VAg8 (space group I4/mmm, #139) / TASK / optical reflectivity at a wavelength of 589 nm: 76.38 % / refractive index n (λ = 589 nm): 1.597 / k at 589 nm: 4.506 / refractive index n (λ = 193 nm): 1.026 / k at 193 nm: 1.519
Fe5Co4Ni (space group P4/m, #83), +1.5% [100]/[001] shear strain / MEAM (force field) / total energy per atom referenced to zero strain: 1.250 meV atom⁻¹ / σ_shear: 2.295 GPa
Pd2SnS6 (space group C2/m, #12), in the Pd2GeS6 lattice / rev-vdW-DF2 / strong-absorption onset (α = 10 μm⁻¹): 1.243 eV / optical reflectivity at a wavelength of 589 nm: 52.86 % / refractive index n (λ = 589 nm): 3.784 / k at 589 nm: 3.037 / refractive index n (λ = 193 nm): 2.171 / k at 193 nm: 1.447
Sn2GeSeTe2 (space group P3m1, #156) / PET-MAD-S 1.6 (machine-learned potential) / c44: 27.11 GPa / Poisson's ratio νH in the Hill approximation: 0.230 / aggregate compressional wave velocity VP: 2.961 km s⁻¹ / transverse sound velocity vt of the polycrystalline aggregate: 1.753 km s⁻¹ / θD^el: 186.6 K